First-principles data

With PBEsol, we obtain for the (100) surface of Zr6PdIn (I4/mmm) (8.8 Å film) an electronic density of states near the Fermi level (within about 0.2 eV) of 1.224 states/eV per atom. Calculations on geikielite (MgTiO3) (R-3) with r2SCANh yield a calculated largest gap near E_F of 5.037 eV and a calculated energy gap between occupied and unoccupied states of 5.037 eV. In experiments on MgTiO3 (R-3), the band gap is 3.7 eV (geikielite). Calculations on Cr3Si-type PtNb3 with r2SCAN yield a lattice parameter a of 5.168 Å. As measured, it has a = 5.153 Å. Calculations on V_In⁰ in Al5InPAs5 (P3m1) (48-atom host supercell) with r2SCAN+D3(BJ) yield a total magnetic moment per cell of 0.998 μ_B and a maximum spin magnetic moment on a single atom of 0.420 μ_B.